DFT results

According to PBE, InTlCd2Pt2 [No. 115] has a density of 11.25 g/cm³, an energy above competing phases of 71 meV/atom, a cohesive energy of 3.07 eV/atom and a states at Fermi level of 0.43 per eV per atom.
At the HSE06 level, Bi2BaSb2O9 [No. 139] shows a theoretical band gap of 1.8 eV.
According to r2SCAN, from the optical spectrum, In3Li2 [No. 129] has a plasma energy of the free electrons of 6.78 eV.
At the r2SCAN level, PbSr2Na2O5 [No. 12] shows an energy of formation of -2.0 eV per atom.